One impact of a neutral 50 eV Ar atom on initially adsorbate-free p(2×2) asymmetric-dimer Si(100) slab with F added at an areal density of 13.5 nm⁻² (normal incidence, aimed at a point 0.1 Å from the middle of the widest gap between the top atoms, trajectory passing 1.44 Å from F 0.5 Å below the top and 0.89 Å from Si 3.5 Å below the top, slab at 0 K) was studied in r²SCAN molecular dynamics (remark: not checked against measurements; the slab is thin for this impact; one trajectory, not a mean), where its kinetic energy of the SiF2 ejected from the front equals 0.62 eV, its exit angle of the SiF2 ejected from the front (from the normal) equals 16 degrees and its rotational and vibrational kinetic energy of the SiF2 ejected from the front (as it comes clear) equals 0.25 eV.